{"compound": "ordered CdSe₀.₅Te₀.₅", "space_group": "P4/nmm", "method": "SCAN", "remark": "doubtful: it includes the strain energy of another functional's geometry", "formation energy [eV/atom]": -0.43}
{"compound": "Sr2CaPBi", "space_group": "P4/mmm", "system": "at 6 GPa", "method": "r2SCAN", "volume [Å³/atom]": 31.6}
{"compound": "CsBiCl₆", "space_group": "R3̄m", "method": "PBEsol", "electron effective mass [m_e]": 0.49}
{"compound": "Mg₂ZnSnO₄", "space_group": "C2/m", "method": "r2SCAN", "electron effective mass [m_e]": 0.56}
{"compound": "RbVBr₆", "space_group": "F4̄3m", "system": "on the lattice of CsVBr6", "method": "LDA+U", "theoretical band gap [eV]": 0.22}
{"compound": "Fe₄Co₃PtB₄", "space_group": "Amm2", "method": "MS1", "theoretical band gap [eV]": 0.00}
{"compound": "RbYCl₂Br₂", "space_group": "R3m", "method": "PET-OMat-S (machine-learned potential)", "remark": "without LO-TO splitting", "highest zone-center phonon [cm-1]": 236}
{"compound": "Mn₃GaVSe₈", "space_group": "R3m", "system": "-0.5% biaxial strain in the (0001) plane", "method": "PBEsol", "remark": "doubtful", "density of states within about 0.4 eV of the Fermi level [states/eV per atom]": 0.454, "spin polarisation near the Fermi level [%]": -34.34, "largest spin moment on one atom [μB]": 2.050, "energy relative to the unstrained cell [meV/atom]": 0.403, "mean in-plane stress, positive in tension [GPa]": -0.737}
{"compound": "CsHgN₃O₆", "space_group": "R3", "method": "HSE06", "volume [Å³/atom]": 15.9}
{"compound": "BaIn₄P₂", "space_group": "C2/m", "method": "r2SCAN", "volume [Å³/atom]": 27.0}
{"compound": "V10CuAu", "space_group": "C2/m", "system": "+4.5% shear strain between [010] and [100]", "method": "WC", "density of states within about 0.4 eV of the Fermi level [states/eV per atom]": 1.095}
{"compound": "Ag₂CuSn", "space_group": "Fm3̄m", "system": "at 4 GPa", "method": "PBEsol", "density of states within about 0.2 eV of the Fermi level [states/eV per atom]": 0.223, "mean Fermi velocity [10⁵ m/s]": 11.63}